DFT results

When Si: silicon with 2 B and 1 Pt added, and 1 Si removed, in charge state −2, structure bae8dd is calculated with DFT-r2SCAN, the net change in energy since the start is 0.27 eV.
When Ce2O3 (dicerium trioxide) in P-3m1 is calculated with DFT-r2SCAN, the magnetic moment is 0.00 μB/atom.
We ran DFT-HSE06 on CeO6Th2 in P-3m1 and found that its theoretical electronic band gap is 3.54 eV.
When BN3Sr3 in P63/m is calculated with DFT-r2SCAN, the magnetic moment is 0.00 μB/atom.
We ran r2SCAN+rVV10 on BiO2Rb in C2/c and found that its theoretical E_g^dir is 2.31 eV.
We ran DFT-r2SCAN on ScAl(BO3)2 in R-3 and found that its average volume per atom is 8.9 A^3/atom.
When CuInSe2 with Zn impurities at 10^18 cm⁻³, obtained under growth conditions of T = 400 °C, anion share 1 and Cu share 1 is calculated with r2SCAN (remark: in holes, at the solubility limit), the log10 doping limit (cm⁻³) is 21.11.
We ran HSE06+D3 on ZnThN2 in R-3m and found that its theoretical electronic band gap is 3.01 eV.